DFT results

Q: What does HSE06 give for CaPbTeO$_{6}$ in P312?
A: The net magnetic moment is 0.00 μB/atom.

Q: What does G0W0@r2SCAN, before the exciton give for PbBrCl$_{3}$ in C2/m?
A: The calculated band gap by G0W0, before the exciton is 4.26 eV.

Q: What does r2SCAN+rVV10 give for TiPtGa in P63/mmc?
A: The field gradient Vzz at Ga is 9.43 10²¹ V/m², the asymmetry η of the gradient at Ga is 0.00, the quadrupole resonance frequency of ⁶⁹Ga is 19.49 MHz and the quadrupole coupling of ⁶⁹Ga is 38.98 MHz.

Task: estimate the r2SCAN+rVV10 result for 1T-palladium ditelluride.
Answer: mean absorption of a small sphere in water from 700 to 1350 nm 2.9 μm² per μm³ and mean absorption of a small sphere in water from 400 to 700 nm 13.8 μm² per μm³

Q: What does r2SCAN+rVV10 give for PtIn2I6 in Fm-3m?
A: The density is 6.03 g/cm³, the energy above competing phases is 235 meV/atom and the cohesive energy is 2.55 eV/atom.

Task: estimate the r2SCAN result for ZnV$_{2}$O$_{6}$ (zinc metavanadate) in Pm.
Answer: formation energy -2.30 eV/atom

Q: What does HSE06 give for Tl$_{2}$ZnI$_{4}$ in I$\bar{4}$2m?
A: The calculated least direct gap is 2.01 eV.

Task: estimate the r2SCAN result for Cs$_{3}$AgTe$_{2}$ in Cmcm.
Answer: formation energy -0.97 eV/atom

Task: estimate the r2SCAN+rVV10 result for NaBCl$_{4}$ in I$\bar{4}$2m.
Answer: calculated band gap 6.00 eV

Task: estimate the HSE06 result for Sr(HF$_{2}$)$_{2}$ in P4/mmm.
Answer: calculated band gap 9.29 eV

Task: estimate the r2SCAN+rVV10 result for GeP (germanium phosphide) in P6$_{3}$/mmc.
Answer: formation energy -0.01 eV/atom
Experimentally, GeP (C2/m) has a formation enthalpy of -21 kJ/mol (298.15 K).

Q: What does r2SCAN give for Li$_{2}$MgSiO$_{4}$ (lithium magnesium orthosilicate) in I$\bar{4}$?
A: The mean electron effective mass is 0.51 m_e.

Q: What does r2SCAN give for RbGeBrF$_{3}$ in Cm?
A: The volume is 21.8 Å³/atom.

Task: estimate the r2SCAN+rVV10 result for La$_{2}$PI in R$\bar{3}$m.
Answer: density 5.83 g/cm³, energy above competing phases -45 meV/atom, cohesive energy 5.05 eV/atom and states at Fermi level 0.40 per eV per atom

Q: What does r2SCAN+rVV10 give for KBa$_{4}$Nb$_{3}$S$_{12}$ in P$\bar{1}$?
A: The formation energy is -1.71 eV/atom.

Task: estimate the r2SCAN+U result for CdNiO$_{2}$ in R$\bar{3}$m.
Answer: net magnetic moment 0.00 μB/atom